First-principles data

Sc₅Os₄Ga (space group Cmmm, #65), (110) surface
functional: DFT-r2SCAN
work function: 3.82 eV

Nb₃RuPtB₄ (space group Pmmn, #59), (107) surface
functional: DFT-PBEsol
work function: 4.61 eV

NbPd₂ (space group I4/mmm, #139), (110) surface
functional: DFT-r2SCAN
work function: 4.66 eV

Li₈Mg (space group I4/mmm, #139), (100) surface
functional: DFT-r2SCAN
work function: 2.96 eV